Calculated properties

Formula & Space group & Case & Theory & Remark & Result \\
\hline
Y$_{5}$TeSe$_{5}$(010) slab & C2/m & 8.6 Å film & r2SCAN+SOC & - & work function Φ 2.85 eV \\
Zr$_{5}$Te$_{4}$(001) slab & I4/m & 7.6 Å film & TASK & - & work function Φ 3.17 eV \\
TiS$_{2}$I$_{2}$ & - & two-dimensional crystal & PBEsol & - & calculated electronic gap between occupied and empty levels 0.766 eV \\
Ta$_{3}$W$_{2}$Mo & P4/mmm & - & vdW-DF-cx & doubtful: it includes the strain energy of another functional's geometry & E$_{form}$ -0.13 eV per atom \\
CaCuBi & P$\bar{6}$2m & - & PBEsol & - & B$_{0}$ 57 GPa \\
MoSeTe & - & two-dimensional crystal & LDA & - & ionization energy 5.21 eV \\
WMoCuAl$_{5}$ & P4/mmm & Hf-for-W substitution, 1 in 4 & PBEsol & - & electronic density of states near the Fermi level (within about 0.4 eV) 0.290 states/eV per atom \\
zirconium & Fm$\bar{3}$m & W on a lattice site, 1 in 27 & AM05 & - & electronic density of states near the Fermi level (within about 0.4 eV) 1.512 states/eV per atom \\
YFeO$_{3}$ orthoferrite & - & - & PBEsol & - & electronic density of states near the Fermi level (within about 0.4 eV) 0.642 states/eV per atom; spin polarisation near the Fermi level -55.80 %; maximum site-projected spin moment 2.389 μB \\
Ag$_{2}$Sn$_{3}$Se$_{8}$ & C2/m & neutral Ag-on-Sn antisite defect (site 1 of 2), 26-atom cell & PBEsol & - & average nearest-neighbor outward relaxation at the defect site -0.017 Å; largest host-atom relaxation distance 0.609 Å \\
rock-salt ThC & Fm-3m & - & PBEsol & - & cell volume per atom 18.5 Å³/atom \\
MgBe2N2 & P-3m1 & (10-11) surface, 6.8 Å film & HISS & - & ionization energy 5.15 eV \\